Within HSE06 with spin-orbit coupling where it matters, at 300 K, monoclinic BaSnS3 (space group P21/c, no. 14) is found to have a density of states effective mass for electrons m_de with the HSE06 hybrid functional of 1.69 m₀.
rock-salt PbTe (space group Fm-3m) was studied in HSE06 with spin-orbit coupling where it matters, at 300 K, where its density of states effective mass for electrons m_de with the HSE06 hybrid functional equals 0.14 m₀.
Within HSE06 with spin-orbit coupling where it matters, at 300 K, trigonal GaGeO3 (space group P-31m, no. 162) is found to have a density of states effective mass for electrons m_de with the HSE06 hybrid functional of 0.30 m₀.
tetragonal Ga2GeSe (space group I-42d, no. 122) was studied in HSE06 with spin-orbit coupling where it matters, at 300 K, where its density of states effective mass for electrons m_de with the HSE06 hybrid functional equals 0.07 m₀.
monoclinic BaB2S4 (space group Cc, no. 9) was studied in HSE06 with spin-orbit coupling where it matters, at 300 K, where its density of states effective mass for electrons m_de with the HSE06 hybrid functional equals 2.18 m₀.
Within HSE06 with spin-orbit coupling where it matters, at 300 K, monoclinic Be2Sn2SbP3 (space group C2, no. 5) is found to have a density of states effective mass for electrons m_de with the HSE06 hybrid functional of 0.74 m₀.
cubic InAl3P4 (space group P-43m, no. 215) was studied in HSE06 with spin-orbit coupling where it matters, at 300 K, where its density of states effective mass for electrons m_de with the HSE06 hybrid functional equals 0.83 m₀.
tetragonal Sr3Ga2O6 (space group I4/mmm, no. 139) was studied in HSE06 with spin-orbit coupling where it matters, at 300 K, where its density of states effective mass for electrons m_de with the HSE06 hybrid functional equals 0.44 m₀.
calcium-ferrite-type CaGa2O4 was studied in HSE06 with spin-orbit coupling where it matters, at 300 K, where its density of states effective mass for electrons m_de with the HSE06 hybrid functional equals 0.32 m₀.
orthorhombic zinc monoarsenide was studied in HSE06 with spin-orbit coupling where it matters, at 300 K, where its density of states effective mass for electrons m_de with the HSE06 hybrid functional equals 0.79 m₀.
orthorhombic Ba2SiO4 (space group Pnma) was studied in HSE06 with spin-orbit coupling where it matters, at 300 K, where its density of states effective mass for electrons m_de with the HSE06 hybrid functional equals 0.73 m₀.
Within HSE06 with spin-orbit coupling where it matters, at 300 K, tetragonal MgIn2GeN4 (space group I-42m, no. 121) is found to have a density of states effective mass for electrons m_de with the HSE06 hybrid functional of 0.17 m₀.
Within HSE06 with spin-orbit coupling where it matters, at 300 K, trigonal GaSiO3 (space group P-31m, no. 162) is found to have a density of states effective mass for electrons m_de with the HSE06 hybrid functional of 0.41 m₀.
Within HSE06 with spin-orbit coupling where it matters, at 300 K, CaGa4O7 (space group C2/c) is found to have a density of states effective mass for electrons m_de with the HSE06 hybrid functional of 0.38 m₀.
Within HSE06 with spin-orbit coupling where it matters, at 300 K, In3GaN4 (space group Cm) is found to have a density of states effective mass for electrons m_de with the HSE06 hybrid functional of 0.10 m₀.
Within HSE06 with spin-orbit coupling where it matters, at 300 K, tetragonal Zn8TeSe7 (space group P-4m2, no. 115) (carriers: electrons) is found to have a density of states effective mass for electrons m_de with the HSE06 hybrid functional of 0.14 m₀.